crystal; case; method; remark; result
180° domain wall parallel to (101̄0) in CuBr (wurtzite, P6_3mc); (10-10) inversion domain boundary, IDB* structure, ε_xx = ε_yy = +3% with z ∥ c; HSE06 on r2SCAN+rVV10 geometries; "not checked against measurements; small changes of the gap are unreliable"; "computed band gap (of a single domain, on the supercell's k-mesh) 2.17 eV; computed band gap (with the walls, on the supercell's k-mesh) 2.14 eV; valence band edge relative to a single domain's -0.03 eV; conduction band edge relative to a single domain's -0.05 eV"
gaseous TiCpF; name: (cyclopentadienyl)fluorotitanium; ωB97M-V//ωB97X-D3(BJ); "not checked against measurements; a ground state's spin is unsure"; "adiabatic electron affinity 0.28 eV; anion vertical detachment energy 0.28 eV"
substitutional Pt at the Ir site 4.4 Å below the Al/Ir-terminated IrAl(110) surface; -; BEEF-vdW on rescaled rev-vdW-DF2 geometries; the same calculation in rev-vdW-DF2 missed its lab check on pure metals; substitution energy (Pt taken from solid Pt, Ir returned to solid Ir) 0.26 eV
gas-phase dissociative ionization e⁻ + SiMeBr → SiBr⁺ + CH3 + 2 e⁻; -; ωB97M-V//ωB97X-D3(BJ); not checked against measurements; thermochemical threshold energy at 0 K 10.27 eV